DFT results

| Compound | Symmetry | System | Theory | Result |
|---|---|---|---|---|
| tetragonal TiW$_{2}$Mn intermetallic | P4/nmm | - | vdW-DF2 | density of electronic states g(E) within roughly 0.4 eV on either side of the Fermi level 0.675 states/eV per atom |
| tetragonal W$_{2}$RuNi intermetallic | P4/mmm | Pd substitutional on Ni, 1 of 8 replaced | hybrid DFT (HSE06) | density of electronic states g(E) within roughly 0.4 eV on either side of the Fermi level 0.423 states/eV per atom |
| tetragonal Ti$_{2}$Rh$_{9}$Zn intermetallic | P4/mmm | neutral Zn vacancy defect, 48-atom supercell | hybrid DFT (HSE06) | density of electronic states g(E) within roughly 0.4 eV on either side of the Fermi level 0.603 states/eV per atom |
| rhombohedral SrLa$_{2}$Ni$_{9}$ intermetallic | R-3m | neutral Sr-on-La antisite defect, 36-atom supercell | BEEF-vdW | density of electronic states g(E) within roughly 0.4 eV on either side of the Fermi level 0.899 states/eV per atom; spin polarization P close to the Fermi level -19.35 %; maximum site-projected spin moment 0.249 Bohr magnetons |